Calculated properties

## PbSnS2 (space group R-3m), (10-10) surface plane, 5.9 Å thick film
DFT-PBEsol results
calculated lowest direct band-gap energy E_dir: 0.485 eV